Calculations on CdAl4P4Te (R3m) with HSE yield a computed min. direct gap of 1.638 eV. With HSE, we obtain for W3MoSe2Te6 (P3m1) a computed min. direct gap of 0.654 eV. Calculations on C18H10O4 (P-1) with HISS yield a computed min. direct gap of 2.421 eV. With HSE06+D3(BJ), we obtain for C6H4ClNO (P21) (P = 1.5 GPa) a computed min. direct gap of 2.574 eV. With r²SCAN, we obtain for HgIn4P4Te (R3m) (remark: doubtful: the gap is so narrow that the bands may be crossed or inverted) a computed min. direct gap of 0.019 eV. Calculations on Ga2ScAl3N4P2 (Cm) (+2% biaxial strain in the (001) plane, other dimensions held) with HSE yield a computed min. direct gap of 0.739 eV, a total energy per atom referenced to zero strain of 10.12 meV/atom and an average in-plane stress (tensile positive) of 5.366 GPa. Calculations on SnPt2S3Se3 (P3m1) (-2.4% biaxial strain in the (0001) plane) with evGW0@r²SCAN yield a computed min. direct gap of 1.831 eV. Calculations on Na2CuAsO4 (P1) with GGA-PBEsol yield a computed min. direct gap of 0.534 eV. With RS-DDH, we obtain for Ba2LaTaO6 (R-3) (+1.5% uniaxial strain along [1-100], other dimensions held) a computed min. direct gap of 5.608 eV. Calculations on Mg4SnSiO8 (P3m1) with TASK yield a computed min. direct gap of 4.686 eV. Calculations on BaTeWO6 (P3) with DD-r²SCANH yield a computed min. direct gap of 5.383 eV. Calculations on SiHCl3 (P63) (P = 2 GPa) with HSE06+D3 yield a computed min. direct gap of 7.509 eV.